{"compound": "Ti6RuAlC4", "space_group": "P-6m2", "system": "Si substituting for Al, 1 in 4", "method": "r2SCAN+D3(BJ)-ATM", "density of states N(E) averaged over approximately EF ± 0.4 eV [states/eV per atom]": 0.359}
{"compound": "cubic spinel CdIn2O4", "system": "substitutional Co on the In site, site fraction 1/8", "method": "HSE06", "calculated largest gap near EF [eV]": 2.499, "calculated HOMO-LUMO energy gap ΔEHL [eV]": 2.499}
{"compound": "Zr2SnPtSe8", "space_group": "P3m1", "system": "neutral Pt-on-Zr antisite (site 1 of 2), 36-atom cell, from the pure elements", "method": "r2SCAN+D3(BJ)-ATM", "remark": "doubtful: it includes the strain energy of another functional's geometry", "E_f [eV]": 4.21}
{"compound": "CrCo3", "space_group": "Pm-3m", "method": "PBEsol", "a-axis lattice constant [Å]": 3.443, "mean nearest-neighbor separation [Å]": 2.435, "average distance from Co to its 12 nearest neighbors [Å]": 2.435}